DFT results

compound; space group; case; functional; remark; ²⁹Si a_iso [MHz]; axial spin-dipolar term b of the ²⁹Si A-tensor (A∥ = a_iso + 2b) [MHz]
zircon-type HfSiO4; -; (Al(Si) + Ti(Hf)) complex, charge 0, spin 1/2, about Cs symmetry, nucleus: Si with 4 O at 1.63 Å, 3.19 Å from the atom with the most spin; PBEsol on HSE06 geometries; the isotropic part lacks core polarization; 4.21; -0.23
HfZrO4; #7; (La(Zr) + Si(Hf)) complex, polar orthorhombic phase, Hf and Zr in alternate (001) planes, charge 0, spin 1/2, about C1 symmetry, nucleus: Si with 4 O at 1.66 to 1.70 Å, part of the defect, 2.81 Å from the atom with the most spin; PBEsol on HSE06 geometries; "a lower, rearranged state exists; the isotropic part lacks core polarization"; 2.54; -0.41
sinoite (Si2N2O); -; (Al(Si) + B(Si)) complex, charge 0, spin 1, about C1 symmetry, nucleus: Si with 1 O at 1.60 Å and 3 N at 1.70 to 1.81 Å, 4.29 Å from the atom with the most spin; DFT-HSE06; the isotropic part lacks core polarization; 13.7; 0.25
α-quartz SiO2; #154; (B(Si) + Li(i)) complex, charge -1, spin 1/2, about C1 symmetry, nucleus: Si with 4 O at 1.66 to 1.75 Å and 1 Li at 2.60 Å, with the most spin; DD-PBE0 on HSE06 geometries; "this charge is never the stable one; the isotropic part lacks core polarization"; -748; -36.5
zinc-blende SiC; -; (B(C) + B(C)) complex, 3C polytype, charge -1, spin 1/2, about C2v symmetry, nucleus: Si with 3 C at 1.89 to 1.91 Å and 1 B at 1.96 Å, 1.96 Å from the atom with the most spin, mean of 2 alike; DFT-HSE06; the isotropic part lacks core polarization; -58.6; -12.2
zircon-type ZrSiO4; -; (Al(Si) + P(Si)) complex, charge +1, spin 1/2, about Cs symmetry, nucleus: Si with 4 O at 1.63 Å, 3.32 Å from the atom with the most spin; r2SCAN on HSE06 geometries; the isotropic part lacks core polarization; 2.90; -0.27
Si-I; -; (In(Si) + Co(i)) complex, charge 0, spin 1, about C3v symmetry, nucleus: Si with 4 Si at 2.34 to 2.37 Å, 4.53 Å from the atom with the most spin, mean of 6 alike; DFT-HSE06; the isotropic part lacks core polarization; -4.43; -0.44
m-ZrO2; -; (Si(Zr) + Ti(Zr)) complex, charge -1, spin 1/2, about C1 symmetry, nucleus: Si with 4 O at 1.64 to 1.71 Å and 1 Ti at 2.84 Å, part of the defect, 2.84 Å from the atom with the most spin; DFT-HSE06; the isotropic part lacks core polarization; -5.13; -0.62
zinc-blende SiGe; F-43m; Ta on Si's site, an ordered alloy, charge -1, spin 1, about Td symmetry, nucleus: Si with 4 Ge at 2.40 Å, 6.8 Å from the atom with the most spin, mean of 12 alike; PBEsol on HSE06 geometries; the isotropic part lacks core polarization; -1.97; -0.04
wurtzite AlN; #186; (O(N) + Si(Al)) complex, charge +1, spin 1/2, about Cs symmetry, nucleus: Si with 3 N at 1.78 Å, part of the defect and with the most spin; r2SCAN on HSE06 geometries; "this charge is never the stable one; the isotropic part lacks core polarization"; -927; -60.1
monoclinic Ga2O3; -; (Li(Ga) + Si(Ga)) complex, charge +1, spin 1, on the Ga site with 4 O at a mean 1.84 Å and the Ga site with 4 O at a mean 1.84 Å, about C1 symmetry, nucleus: Si with 4 O at 1.61 to 1.67 Å, part of the defect, 3.52 Å from the atom with the most spin; PBEsol on HSE06 geometries; the isotropic part lacks core polarization; 0.21; -0.15
BN; #216; (Si(B) + V(N)) complex, charge +1, spin 1/2, about Cs symmetry, nucleus: Si with 3 N at 1.76 to 1.81 Å, part of the defect, 2.27 Å from the atom with the most spin; DFT-HSE06; the isotropic part lacks core polarization; 72.0; -21.5